Calculations on the reaction GeH4(g) → GeH3* + H* (dissociative adsorption; GeH3 goes to the Ge rest atom and H to the Ge adatom) at an adatom and the nearest rest atom (bare Ge and bare Ge) on clean Ge(111)-2×2 with adatoms (1.66 nm² cell) with r²SCAN+rVV10 yield a formed Ge-Ge bond length in the final state (FS) of 2.42 Å and a H-Ge bond length of the newly formed bond in the product of 1.55 Å.
With r²SCAN+rVV10, we obtain for the reaction GeCl2(g) → GeCl2* (addition to dangling bonds; the Ge atom bridges the two sites) at neighbouring atoms of two dimers in one row (bare Ge and bare Ge) on bare Si(001)-2×1 surface (periodic surface cell, 2.36 nm²) (remark: a state with two lone dangling bonds may have a lower, spin-polarized form) a product Ge-Ge bond distance (shorter of the two bonds formed) of 2.53 Å and a larger of the two new Ge–Ge bond distances in the product structure of 2.56 Å.